{"compound": "ZnCuSi2O6", "space_group": "#146", "method": "r2SCAN", "density of states within about 0.2 eV of the Fermi level [states/eV per atom]": 0.351, "spin polarisation near the Fermi level [%]": -100, "largest spin moment on one atom [μB]": 0.661}